crystal & space group & system & theory & remark & result \\
\hline
one Cl atom replacing one O atom in amorphous Ga-Zn oxide (Ga:Zn atomic ratio 1:1) & - & O site, original bond lengths 1.79 Å (Ga), 1.90 Å (Zn), 1.95 Å (Zn) & HSE & a learned potential made the glass; not checked against measurements; one site in one model & Fermi level, counted upwards from the conduction band minimum, at which the ion takes two electrons and parts into a neutral O vacancy and a distant ion (charge +1) -0.37 eV \\
elementary step Mo(N(CH$_3$)$_2$)4(ads) → Mo(N(CH$_3$)$_2$)3(ads) + N(CH$_3$)$_2$(ads) on an Mo(321) surface precovered by 5.4 Si per nm² & - & A = 1.67 nm² & r²SCAN+rVV10//rev-vdW-DF2 & the same calculation in rev-vdW-DF2 missed its lab check on clean surfaces' barriers; the barrier may be too high, as the path starts above the reactants' lowest state; only an estimate, as no saddle converged & activation barrier from the adsorbed reactant 0.63 eV; energy of the transition state relative to the gas-phase reactant -0.81 eV \\
tantalum nitride (TaN) & P-62m, #189 & Ti diffusing by the vacancy mechanism, Ta-site substitutional–vacancy pair, vacancy also on the Ta site & HSE06 on r²SCAN geometries & not checked against measurements; a hybrid on so coarse a k-mesh is unreliable in a metal; activation energies built on it missed their lab check & migration barrier (within the (001) plane) 4.01 eV \\
aqueous cleavage of the Ge-Ge bond of Ge(OH)2-Ge on an edge of a ten-atom cage cut from germanium and capped with H, as on a (100) face (a cluster model of germanium) by HF2⁻ & - & 3 additional explicit water molecules, 1 M etchant, associative mechanism & ωB97M-V/C-PCM//B3LYP-D4 & this method missed its lab check & Gibbs energy of the reactant complex relative to the separated reactants (25 °C) 17.2 kJ/mol; Gibbs energy of the first transition state relative to the separated reactants (Ge-F forms and H transfer, 25 °C) 57.2 kJ/mol; Gibbs energy of the first intermediate relative to the separated reactants (adduct, 25 °C) 24.5 kJ/mol; Gibbs energy of the second transition state relative to the separated reactants (Ge-Ge breaks and H transfer, 25 °C) 85.6 kJ/mol; Gibbs energy of the second intermediate relative to the separated reactants (with the bond broken and a new group on the center, 25 °C) 82.3 kJ/mol; Gibbs energy of the third transition state relative to the separated reactants (2 H transfers, 25 °C) 112.4 kJ/mol \\
shorted metal/ferroelectric/metal capacitor with a tetragonal PbTiO$_3$ (001) film (space group P4mm) between a SrO-ended SrRuO$_3$(001) bottom contact and an Au(001) top contact & - & 17 cation planes thick, ending in TiO2, cubic perovskite SrRuO3 and fcc Au strained to fit the film, abrupt single-domain model, polarized away from the top interface, reached by spontaneous reversal from the opposite polarity, planes counted from the interface that the polarization points away from & r²SCAN+rVV10 & not checked against measurements; the top electrode is strained by up to 5.7% & out-of-plane polar cation-anion offset in cation plane 13 0.23 Å; out-of-plane polar cation-anion offset in cation plane 14 0.28 Å; out-of-plane polar cation-anion offset in cation plane 15 0.22 Å; out-of-plane polar cation-anion offset in cation plane 16 0.28 Å; out-of-plane polar cation-anion offset in cation plane 17 0.18 Å \\
clean GaN(11-20) & - & reaction Mg(C5H5)2(g) → MgC5H5* + C5H5* (dissociative adsorption; MgC5H5 goes to the Ga atom and C5H5 to the N atom) at two top atoms that face each other across a trough (bare Ga and bare N), 1.14 nm² cell & HSE06-D3(BJ)//r²SCAN+rVV10 & r2SCAN+rVV10 missed its lab check on barriers; a higher saddle may lie on the way; a lower path may exist; crowded by its periodic images; one fragment hasn't reached its own site; the saddle covers only a later part of the step; the saddle covers only part of the step & reverse barrier 1.79 eV \\
single Pt dopant replacing a host atom 2.3 Å under the Ru(10-11) surface & - & - & BEEF-vdW on rescaled rev-vdW-DF2 geometries & the same calculation in rev-vdW-DF2 missed its lab check on pure metals & substitution energy (Pt taken from solid Pt, Ru returned to solid Ru) 0.33 eV; segregation energy (from the like site 4.4 Å deep, negative if this site is favored) 0.30 eV \\
reaction Cu(iPr-amd)* → Cu(CH3CH(CH2)NC(CH3)NCH(CH3)CH3)* + H* on Al-terminated θ-CuAl2(001) precovered with 16.4 H per nm² & - & 1.83 nm² cell, iPr-amd: N,N'-diisopropylacetamidinate & optB88-vdW//rev-vdW-DF2 & the same calculation in rev-vdW-DF2 missed its lab check on clean surfaces' barriers; the surface itself rearranges; the layer rearranges into a higher form than its reference, and a lower one may exist; may include a further rebuilding of the surface; any barrier to entering the layer is left out & energy of the transition state relative to the gas-phase reactant -2.34 eV \\